Calculated properties

Q: What does r2SCAN on r2SCAN+rVV10 geometries give for a freestanding (010)-oriented Hf<sub>0.5</sub>Zr<sub>0.5</sub>O<sub>2</sub> thin film 6 cation layers thick, cut from the ferroelectric orthorhombic Pca2_1 phase (polar axis c, Hf and Zr in alternate planes, 2×1 cell, bare, doped with 1 Sr for Hf and 1 O vacancy per 53 Å² cell, dopants in the second cation layer) (remark: the same calculation in r2SCAN+rVV10 missed its lab check; includes a lasting rearrangement of the host with the dopants in the middle; includes a rearrangement of a face with the dopants in the middle)?
A: The segregation energy relative to the film midplane, with E<sub>seg</sub> < 0 meaning segregation is favourable is 0.081 eV per Sr.

Q: What does PBEsol on r2SCAN+rVV10 geometries give for a freestanding anatase (I41/amd) TiO<sub>2</sub> (101) slab with 6 cation layers (2×1 surface cell, unpassivated surfaces, 1 Sr_Ti and 1 V_O per 39 Å² supercell, dopants in the first (outermost) cation layer) (remark: the same calculation in r2SCAN+rVV10 missed its lab check; includes a lasting rearrangement of the host)?
A: The segregation energy relative to the film midplane, with E<sub>seg</sub> < 0 meaning segregation is favourable is -1.148 eV per Sr.